r²SCAN + T-matrix and Boltzmann transport run on wurtzite zinc oxide, Au on the Zn site (Au_Zn), charge +1, Au relaxed off the site, no free-carrier scattering, 1e20 defects/cm³ (remark: this method missed its lab check on dopants that give free carriers; the defect's scattering is probably a little low; the longest shear waves are probably too slow; sensitive to a small gap between the defect's levels) finished: avg. phonon-defect relaxation rate 1/τ_def (f = 0.5 THz) = 0.081 ns⁻¹, avg. phonon-defect relaxation rate 1/τ_def (f = 1 THz) = 1.7 ns⁻¹
r²SCAN + T-matrix and Boltzmann transport run on 3C-silicon carbide, F on the C site (F_C), charge +2, 1 unpaired electron, no free-carrier scattering, 1e20 defects/cm³ (remark: this method missed its lab check on dopants that give free carriers; the defect's scattering is probably a little low; leaves out scattering by the defect's spin or reorientation; rough, as an atom is too loosely held to be harmonic) finished: avg. phonon-defect relaxation rate 1/τ_def (f = 2 THz) = 15 ns⁻¹, avg. phonon-defect relaxation rate 1/τ_def (f = 3 THz) = 150 ns⁻¹, avg. phonon-defect relaxation rate 1/τ_def (f = 4 THz) = 19 ns⁻¹, avg. phonon-defect relaxation rate 1/τ_def (f = 6 THz) = 100 ns⁻¹, avg. phonon-defect relaxation rate 1/τ_def (f = 8 THz) = 180 ns⁻¹, avg. phonon-defect relaxation rate 1/τ_def (f = 12 THz) = 85 ns⁻¹
PBEsol (partly with r²SCAN force constants) + T-matrix and Boltzmann transport run on c-indium oxide, Cd on the In site (Cd_In), C2-symmetric In site, charge -1, no free-carrier scattering, 1e20 defects/cm³ (remark: the same calculation in r2SCAN missed its lab check on dopants that give free carriers; the defect's scattering is probably a little low) finished: avg. phonon-defect relaxation rate 1/τ_def (f = 0.5 THz) = 0.0050 ns⁻¹, avg. phonon-defect relaxation rate 1/τ_def (f = 1 THz) = 0.084 ns⁻¹, avg. phonon-defect relaxation rate 1/τ_def (f = 1.5 THz) = 0.52 ns⁻¹, avg. phonon-defect relaxation rate 1/τ_def (f = 2 THz) = 2.8 ns⁻¹, avg. phonon-defect relaxation rate 1/τ_def (f = 3 THz) = 21 ns⁻¹, avg. phonon-defect relaxation rate 1/τ_def (f = 4 THz) = 22 ns⁻¹
r²SCAN + T-matrix and Boltzmann transport run on c-boron nitride, Zr on the B site (Zr_B), neutral, 1 unpaired electron, 1e20 defects/cm³ (remark: this method missed its lab check; leaves out scattering by the defect's spin or reorientation; the force constants are rough) finished: avg. phonon-defect relaxation rate 1/τ_def (f = 3 THz) = 62 ns⁻¹, avg. phonon-defect relaxation rate 1/τ_def (f = 4 THz) = 560 ns⁻¹, avg. phonon-defect relaxation rate 1/τ_def (f = 6 THz) = 65 ns⁻¹, avg. phonon-defect relaxation rate 1/τ_def (f = 8 THz) = 62 ns⁻¹, avg. phonon-defect relaxation rate 1/τ_def (f = 12 THz) = 150 ns⁻¹, avg. phonon-defect relaxation rate 1/τ_def (f = 16 THz) = 150 ns⁻¹
HSE06 (partly with r²SCAN force constants) + T-matrix and Boltzmann transport run on indium gallium zinc oxide (R3m), V_O, ordered model, (1 Ga + 3 Zn)-coordinated O site, charge +2, no free-carrier scattering, 1e20 defects/cm³ (remark: the same calculation in r2SCAN missed its lab check on dopants that give free carriers; the defect's scattering is probably a little low; the real, disordered material conducts heat much less well; a lower structure may have been missed; this charge state may not be the stable one) finished: avg. phonon-defect relaxation rate 1/τ_def (f = 0.5 THz) = 0.062 ns⁻¹, avg. phonon-defect relaxation rate 1/τ_def (f = 1 THz) = 1.0 ns⁻¹, avg. phonon-defect relaxation rate 1/τ_def (f = 1.5 THz) = 5.7 ns⁻¹, avg. phonon-defect relaxation rate 1/τ_def (f = 2 THz) = 36 ns⁻¹
PBEsol (partly with r²SCAN force constants) + T-matrix and Boltzmann transport run on wurtzite AlN (P63mc), Ni on Al's site, charge -1, 2 unpaired electrons, no free-carrier scattering, 1e20 defects/cm³ (remark: the same calculation in r2SCAN missed its lab check on dopants that give free carriers; the defect's scattering is probably a little low; leaves out scattering by the defect's spin or reorientation; from a small supercell, whose images affect the defect strongly; sensitive to a small gap between the defect's levels) finished: avg. phonon-defect relaxation rate 1/τ_def (f = 2 THz) = 2.4 ns⁻¹, avg. phonon-defect relaxation rate 1/τ_def (f = 3 THz) = 42 ns⁻¹, avg. phonon-defect relaxation rate 1/τ_def (f = 4 THz) = 200 ns⁻¹, avg. phonon-defect relaxation rate 1/τ_def (f = 6 THz) = 110 ns⁻¹, avg. phonon-defect relaxation rate 1/τ_def (f = 8 THz) = 100 ns⁻¹, avg. phonon-defect relaxation rate 1/τ_def (f = 12 THz) = 100 ns⁻¹
HSE06 (partly with r²SCAN force constants) + T-matrix and Boltzmann transport run on beta-silicon nitride, S on the N site (S_N), 2c (on the threefold axis) N site, charge -1, no free-carrier scattering, 1e20 defects/cm³ (remark: the same calculation in r2SCAN missed its lab check on dopants that give free carriers; the defect's scattering is probably a little low; this method makes the pure crystal's conductivity far too high) finished: avg. phonon-defect relaxation rate 1/τ_def (f = 2 THz) = 0.58 ns⁻¹, avg. phonon-defect relaxation rate 1/τ_def (f = 3 THz) = 7.7 ns⁻¹, avg. phonon-defect relaxation rate 1/τ_def (f = 4 THz) = 12 ns⁻¹, avg. phonon-defect relaxation rate 1/τ_def (f = 6 THz) = 180 ns⁻¹, avg. phonon-defect relaxation rate 1/τ_def (f = 8 THz) = 170 ns⁻¹, avg. phonon-defect relaxation rate 1/τ_def (f = 12 THz) = 140 ns⁻¹
HSE06 (partly with r²SCAN force constants) + T-matrix and Boltzmann transport run on monoclinic gallium oxide, C interstitial (Cᵢ), charge +4, no free-carrier scattering, 1e20 defects/cm³ (remark: the same calculation in r2SCAN missed its lab check on dopants that give free carriers; the defect's scattering is probably a little low; the longest shear waves are probably too slow; rough, as a distortion around the defect is nearly unstable) finished: avg. phonon-defect relaxation rate 1/τ_def (f = 1 THz) = 290 ns⁻¹